Simulation summary

r2SCAN meta-GGA gives tetragonal CaBi2O4 in I4/mmm, tetragonal (remark: or more) a largest principal effective mass of holes of 50 m_e. r2SCAN+rVV10 gives trigonal indium selenochloride in P3m1, trigonal a largest principal effective mass of holes of 2.35 m_e, a vertical energy spacing from the valence band edge to the next band below of 0.00 eV, a minimum CB to CB+1 separation ΔE_min around the CBM of 3.48 eV, a minimum energy spacing between the highest and second-highest valence bands near the band edge of 0.00 eV and an avg. intralayer electron eff. mass of 0.19 m_e.